DFT results

C_N at the 180° domain wall parallel to (10-10) in hexagonal wurtzite AlN, the zigzag inversion boundary IDB*, at +2% biaxial strain across the polar axis, charge -1, one defect per 93 Å² of wall, wall moving held flat / HSE06 on r²SCAN+rVV10 geometries (remark: not checked against measurements) / clean-wall barrier for an equal wall area: 2.491 eV
Al in place of Hf paired with a vacancy of O at the 180° domain wall on (100) in polar orthorhombic (Pca21) HfO2, with the tetragonal pattern reversed and the polar layers in register, charge +1, defect at (0, 0, 0) and (-0.25, -0.25, 0.25) of the non-polar parent's cell, 3-fold O site, one defect per 51 Å² of wall, wall moving with oxygen crossing the cation plane / r²SCAN on r²SCAN+rVV10 geometries (remark: not checked against measurements) / clean-wall barrier for an equal wall area: 0.090 eV
Al in place of Hf at the 180° domain wall on (010) in polar orthorhombic (Pca21) Hf0.5Zr0.5O2, with the tetragonal pattern kept and the polar layers in register, cations ordered in planes that alternate along c, at +1% biaxial strain across the polar axis, charge -1, defect at (0, 0, 0) of the non-polar parent's cell, one defect per 53 Å² of wall, wall moving with oxygen staying in its cation tetrahedron / r²SCAN on r²SCAN+rVV10 geometries (remark: not checked against measurements) / clean-wall barrier for an equal wall area: 0.203 eV
Na in place of Pb at the head-to-tail 90° domain wall on (101) in tetragonal PbTiO3, charge -1, defect at (0, 0, 0) of the non-polar parent's cell, one defect per 89 Å² of wall / r²SCAN on r²SCAN+rVV10 geometries (remark: not checked against measurements; a lower bound) / clean-wall barrier for an equal wall area: 0.047 eV
La_Hf + V_O complex at the (010)-plane 180° domain wall in Pca2₁ orthorhombic Hf₀.₅Zr₀.₅O₂, with the tetragonal pattern reversed and the polar layers in register, which is locally Pbca, cations ordered in planes that alternate along c, charge +1, defect at (0, 0, 0) and (-0.25, -0.25, -0.25) of the non-polar parent's cell, 3-fold O site, one defect per 53 Å² of wall, wall moving with oxygen crossing the cation plane / r²SCAN on r²SCAN+rVV10 geometries (remark: not checked against measurements) / clean-wall barrier for an equal wall area: 0.774 eV
Y_Al–O_N pair at the 180° (10-10) domain wall in wurtzite AlN, the zigzag inversion boundary IDB*, charge +1, defect at (0.333, 0.667, 0) and (0.333, 0.667, -0.5) of the non-polar parent's cell, one defect per 93 Å² of wall, wall moving held flat / r²SCAN+rVV10 (remark: not checked against measurements) / clean-wall barrier for an equal wall area: 3.109 eV
B_Al–O_N pair at the 180° (10-10) domain wall in wurtzite AlN, the zigzag inversion boundary IDB*, charge +1, defect at (0.333, 0.667, 0) and (-0.333, 0.333, 0) of the non-polar parent's cell, one defect per 93 Å² of wall, wall moving held flat / PBEsol on r²SCAN+rVV10 geometries (remark: not checked against measurements) / clean-wall barrier for an equal wall area: 2.868 eV
Sc_Hf + V_O complex at the (010)-plane 180° domain wall in Pca2₁ orthorhombic Hf₀.₅Zr₀.₅O₂, with the tetragonal pattern reversed and the polar layers in register, which is locally Pbca, cations ordered in planes that alternate along c, charge +1, defect at (0, 0, 0) and (0.25, -0.25, 0.25) of the non-polar parent's cell, 3-fold O site, one defect per 53 Å² of wall, wall moving with oxygen crossing the cation plane / HSE06 on r²SCAN+rVV10 geometries (remark: not checked against measurements) / clean-wall barrier for an equal wall area: 0.849 eV
Ca_Al at the 180° domain wall parallel to (10-10) in hexagonal wurtzite AlN, the zigzag inversion boundary IDB*, charge -1, one defect per 185 Å² of wall, wall moving held flat / LDA on r²SCAN+rVV10 geometries (remark: not checked against measurements) / clean-wall barrier for an equal wall area: 5.791 eV
Y in place of Hf paired with a vacancy of O at the 180° domain wall on (010) in polar orthorhombic (Pca21) HfO2, with the tetragonal pattern reversed and the polar layers in register, which is locally Pbca, charge +1, defect at (0, 0, 0) and (0.25, -0.25, 0.25) of the non-polar parent's cell, 3-fold O site, one defect per 53 Å² of wall, wall moving with oxygen crossing the cation plane / PBEsol on r²SCAN+rVV10 geometries (remark: not checked against measurements) / clean-wall barrier for an equal wall area: 0.806 eV
Al_Zr + V_O complex at the (010)-plane 180° domain wall in Pca2₁ orthorhombic ZrO₂, with the tetragonal pattern reversed and the polar layers in register, which is locally Pbca, charge +1, defect at (0, 0, 0) and (0.25, -0.25, -0.25) of the non-polar parent's cell, 3-fold O site, one defect per 54 Å² of wall, wall moving with oxygen crossing the cation plane / LDA on r²SCAN+rVV10 geometries (remark: not checked against measurements) / clean-wall barrier for an equal wall area: 0.690 eV
Si_Al at the 180° domain wall parallel to (10-10) in hexagonal wurtzite AlN, the zigzag inversion boundary IDB*, at -2% biaxial strain across the polar axis, charge +1, one defect per 92 Å² of wall, wall moving held flat / PBEsol on r²SCAN+rVV10 geometries (remark: not checked against measurements) / clean-wall barrier for an equal wall area: 3.561 eV
La_Hf + V_O complex at the (110)-plane 180° domain wall in Pca2₁ orthorhombic HfO₂, with the tetragonal pattern reversed and the polar layers in register, charge +1, defect at (0, 0, 0) and (0.25, -0.25, 0.25) of the non-polar parent's cell, 3-fold O site, one defect per 73 Å² of wall, wall moving with oxygen crossing the cation plane / LDA on r²SCAN+rVV10 geometries (remark: not checked against measurements; depends on the cell's width) / clean-wall barrier for an equal wall area: 0.271 eV
N in place of O at the head-to-tail 90° domain wall on (011) in polar orthorhombic (Pca21) Hf0.5Zr0.5O2, a twin that exchanges b and c, by the operation (a,c,b), cations ordered in planes that alternate along a, charge -1, defect at (0.25, 0.75, 0.75) of the non-polar parent's cell, 3-fold O site, one defect per 75 Å² of wall, wall moving with oxygen staying in its cation tetrahedron / LDA on r²SCAN+rVV10 geometries (remark: not checked against measurements) / clean-wall barrier for an equal wall area: 0.088 eV
V_O at the 180° domain wall parallel to (010) in the polar orthorhombic Pca2₁ phase of HfO₂, with the tetragonal pattern reversed and the polar layers in register, which is locally Pbca, charge +2, defect at (0.25, 0.75, 0.25) of the non-polar parent's cell, 3-fold O site, one defect per 106 Å² of wall, wall moving with oxygen crossing the cation plane / r²SCAN on r²SCAN+rVV10 geometries (remark: not checked against measurements) / clean-wall barrier for an equal wall area: 1.609 eV
Y_Hf + V_O complex at the (100)-plane 180° domain wall in Pca2₁ orthorhombic Hf₀.₅Zr₀.₅O₂, with the tetragonal pattern reversed and the polar layers in register, cations ordered in planes that alternate along c, charge +1, defect at (0, 0, 0) and (0.25, -0.25, 0.25) of the non-polar parent's cell, 3-fold O site, one defect per 51 Å² of wall, wall moving with oxygen crossing the cation plane / r²SCAN on r²SCAN+rVV10 geometries (remark: not checked against measurements) / clean-wall barrier for an equal wall area: 0.105 eV
Yb-on-Li substitutional defect at the 180° ferroelectric domain wall parallel to (11-20) in R3c LiNbO₃, the Y wall, charge +2, defect at (0.25, 0.25, 0.25) of the non-polar parent's rhombohedral cell, one defect per 82 Å² of wall / PBEsol on r²SCAN+rVV10 geometries (remark: not checked against measurements) / clean-wall barrier for an equal wall area: 0.172 eV
Mn_Al at the 180° domain wall parallel to (10-10) in hexagonal wurtzite AlN, the zigzag inversion boundary IDB*, charge -1, one defect per 93 Å² of wall, wall moving held flat / r²SCAN on r²SCAN+rVV10 geometries (remark: not checked against measurements) / clean-wall barrier for an equal wall area: 3.110 eV
Ge_Al at the 180° domain wall parallel to (10-10) in hexagonal wurtzite AlN, the zigzag inversion boundary IDB*, charge +1, one defect per 93 Å² of wall, wall moving held flat / LDA on r²SCAN+rVV10 geometries (remark: not checked against measurements) / clean-wall barrier for an equal wall area: 2.976 eV
O–H⁺ bonded proton at the (100)-plane 180° domain wall in Pca2₁ orthorhombic ZrO₂, with the tetragonal pattern kept and the polar layers in register, charge +1, defect at (0.25, 0.75, 0.25) of the non-polar parent's cell, 3-fold O site, one defect per 51 Å² of wall, wall moving with oxygen staying in its cation tetrahedron / LDA on r²SCAN+rVV10 geometries (remark: not checked against measurements; depends on the cell's width) / clean-wall barrier for an equal wall area: 0.186 eV
Sr_Hf + V_O complex at the (010)-plane 180° domain wall in Pca2₁ orthorhombic HfO₂, with the tetragonal pattern reversed and the polar layers in register, which is locally Pbca, charge 0, defect at (0, 0, 0) and (0.25, -0.25, -0.25) of the non-polar parent's cell, 3-fold O site, one defect per 53 Å² of wall, wall moving with oxygen crossing the cation plane / r²SCAN on r²SCAN+rVV10 geometries (remark: not checked against measurements) / clean-wall barrier for an equal wall area: 0.856 eV
Si in place of Hf paired with a vacancy of O at the 180° domain wall on (010) in polar orthorhombic (Pca21) Hf0.5Zr0.5O2, with the tetragonal pattern reversed and the polar layers in register, which is locally Pbca, cations ordered in planes that alternate along c, charge 0, defect at (0, 0, 0) and (0.25, -0.25, -0.25) of the non-polar parent's cell, 3-fold O site, one defect per 53 Å² of wall, wall moving with oxygen crossing the cation plane / HSE06 on r²SCAN+rVV10 geometries (remark: not checked against measurements) / clean-wall barrier for an equal wall area: 0.849 eV
Sc_Al–V_N pair at the 180° domain wall lying in the (10-10) plane of wurtzite AlN, the zigzag inversion boundary IDB*, charge +1, defect at (0.333, 0.667, 0) and (-0.333, 0.333, 0) of the non-polar parent's cell, one defect per 185 Å² of wall, wall moving held flat / HSE06 on r²SCAN+rVV10 geometries (remark: not checked against measurements) / clean-wall barrier for an equal wall area: 5.947 eV